Computed values

With r2SCAN meta-GGA, we obtain for Ac5TlAl5 (P-6m2) a real dielectric function ε$_1$(633 nm) of -2.1 and an imaginary part of the dielectric function at 633 nm of 28.